Computed values

Formula	Space group	Functional	Lattice constant a [Å]	Unit-cell parameter c [Å]	Mass density [g/cm³]	Mean NN distance [Å]
SrNiIrSn₂	P4/nmm	r²SCAN	4.593	10.33	8.779	2.766